DFT results

compound; case; theory; remark; TS imaginary frequency (lower bound) [cm⁻¹]
hydroxylated α-cristobalite SiO2(101) (single silanols, 4.9 OH/nm²); "reaction O-H* + Si2Cl6 + NH3 → O-Si(SiCl3)Cl2* + NH3·HCl (first ligand exchange; SiCl3 = trichlorosilyl), A_cell = 1.63 nm²"; r²SCAN+rVV10; "the saddle covers only part of the step; so low a frequency is only rough"; 110